DFT results

crystal & space group & theory & p-type pinning level above the valence band edge [eV] & E$_{C}$ − E$_{F}$ at the n-type dopability limit [eV] \\
\hline
GeAsSe & C2/m, #12 & r2SCAN+rVV10 with HSE06 band edges & -0.11 & -0.27 \\
HgCd$_{7}$Te$_{8}$ & F-43m, #216 & r2SCAN+rVV10 with HSE06 band edges & -0.11 & -0.09 \\
GaAl3N4 & Cm & r2SCAN with HSE06 band edges & 0.39 & -0.05 \\
Mg$_{8}$B$_{5}$N$_{10}$I & Imma, #74 & r2SCAN with HSE06 band edges & 0.98 & -0.95 \\